When an iodine atom occupying a tellurium lattice site (I_{Te}) in CdTe (charge +1, atom: Te with 4 Cd at 2.79 to 2.86 Å, 4.7 Å from the defect) is calculated with PBEsol ΔSCF on r2SCAN geometries (remark: such values missed their lab check, which had only other elements), the Te 3d core-level shift relative to the perfect crystal is 0.29 eV.